crystal	symmetry	theory	energy of formation [eV/atom]
NbRuRhAl	I-4m2	RPA@r2SCAN	-0.66